Simulation summary

Ti5VC6 (titanium vanadium carbide) (C2/m) was studied in LDA (remark: doubtful: it includes the strain energy of another functional's geometry), where its energy of formation equals -0.87 eV/atom.

HfWN2 (hafnium tungsten nitride) (P3m1) was studied in PET-OMat-S (machine-learned potential), where its lowest optical phonon at the zone centre (negative if imaginary) equals 100.9 cm⁻¹.

TiWC (P3m1) was studied in GGA-PBEsol, where its elastic Debye temperature equals 485.7 K.

Within GGA-PBE, the Ti-Ta compound TiTa (Pm-3m) is found to have a density of states within about 0.2 eV of the Fermi level of 2.061 states/eV per atom, a mean Fermi velocity of 3.643 10⁵ m/s and an energy relative to the P-6m2 structure of -34.42 meV/atom.

In2Ge2O7 (Fd-3m) was studied in GGA-PBEsol, where its hole mass (harmonic mean over directions) equals 1.813 m_e.

Within GGA-PBEsol, Li2Ni3SbO8 (R-3m) (+1.5% biaxial strain in the (0001) plane) is found to have a lattice constant a of 5.867 Å, a lattice constant c of 14.46 Å, a density of 5.080 g/cm³, a mean distance to the nearest neighbour of 1.950 Å, a shortest distance from Sb to its first shell of neighbours of 2.005 Å and a longest distance from Sb to its first shell of neighbours of 2.005 Å.

PbZnS2 (lead zinc sulfide) (R3m) was studied in GGA-PBE (remark: doubtful: it includes the strain energy of another functional's geometry), where its energy of formation equals -0.49 eV/atom.

ilmenite TiFeO3 was studied in LDA, where its density of states within about 0.2 eV of the Fermi level equals 0.363 states/eV per atom, its spin polarisation near the Fermi level equals -100 % and its largest spin moment on one atom equals 3.650 μB. Measurements on it find an ordered moment of 4 μB (ilmenite, for Fe).

HfZrO4 (hafnium zirconium oxide) (Pc) was studied in HSE06@PBE, where its theoretical band gap equals 5.69 eV.

Within GFN1-xTB (tight binding), Ga5AlAs5Bi (P3m1) (remark: without LO-TO splitting) is found to have a top optical phonon of 309 cm-1.

A nanosheet of SnO (tin oxide) was studied in HSE06@PBE, where its electron affinity equals 2.17 eV.

HfGeSi4N8 (Pm) (-1.2% (001) biaxial strain) was studied in HSE06@PBE, where its theoretical smallest direct gap equals 4.109 eV.

the Cr-Mn-Zn compound CrMn3Zn4 (P4/mmm) was studied in GGA-PBEsol (remark: not the ground state), where its volume equals 12.9 Å³/atom.

MgCuO2 (P3m1) was studied in MACE-MPA-0 (machine-learned potential), where its volume equals 12.0 Å³/atom.

Fe3Ni3C2 (iron nickel carbide) (C2) was studied in r²SCAN, where its theoretical band gap equals 0.00 eV.

A nanosheet of MoO3 (molybdenum oxide) was studied in r²SCAN, where its electron affinity equals 6.69 eV.